Within rMS-RPBEl, hexagonal Ag4 Sr1 Zn1 in #187 (ε_biax = +3% in the (0001) plane, all other strains zero) is found to have a theoretical energy gap of 0.00 eV.
Within SCAN, rhombohedral As1 Au3 H3 La3 Sb2 in #146 is found to have an enthalpy of formation of -0.94 eV per atom.
Within r²SCAN, CsCdAs3O6 in R3 is found to have an average volume per atom of 20.1 Å3/atom.
FeB in P-6m2 (-0.75% uniaxial strain along [1-100]) was studied in HSE12s, where its D(E) averaged from about 0.2 eV below to about 0.2 eV above EF equals 0.275 states/eV per atom, its mean magnitude of the group velocity on the Fermi surface equals 5.608 10⁵ m/s, its E_strained − E_unstrained equals 0.663 meV atom⁻¹ and its applied uniaxial stress (σ > 0 for tension) equals -3.665 GPa.
Within WC, Rh2CoBi in I4/mmm is found to have an average volume per atom of 15.3 Å3/atom.
C10H4Br2N4S4 in P21/c (at 3 GPa) was studied in rVV10 (remark: without LO-TO splitting), where its highest Γ-point phonon frequency equals 3184 cm⁻¹.
Within LDA, monoclinic As4 Ca1 in #14 is found to have a reciprocal of the direction-averaged inverse hole effective mass of 0.564 m₀.
Within PET-OMat-S (machine-learned potential), trigonal Co1 In3 Ni2 in #164 is found to have a single-crystal elastic constant C44 of 29.70 GPa, a VRH Poisson's ratio of 0.359, a longitudinal wave velocity of the polycrystalline aggregate of 4.152 km s⁻¹, a vt (polycrystal) of 1.946 km s⁻¹ and a Debye temperature from elastic wave velocities of 261.4 K.
monoclinic Bi6 La1 Y5 in #12 was studied in r²SCAN, where its D(E) averaged from about 0.4 eV below to about 0.4 eV above EF equals 0.123 states/eV per atom.
Within MACE-MPA-0 (machine-learned potential), ZrPt7 in Fm-3m (+1.5% uniaxial strain along [111]) is found to have an average volume per atom of 16.4 Å3/atom.
rhombohedral Fe1 La2 Li1 O6 in #148 (-1.5% uniaxial strain parallel to [0001]) was studied in SevenNet-0 (machine-learned potential) (remark: not the ground state), where its E_strained − E_unstrained equals 0.898 meV atom⁻¹ and its applied uniaxial stress (σ > 0 for tension) equals -1.686 GPa.
Within B3PW91, TiSnZrS6 in P-31c is found to have a theoretical energy gap of 1.49 eV.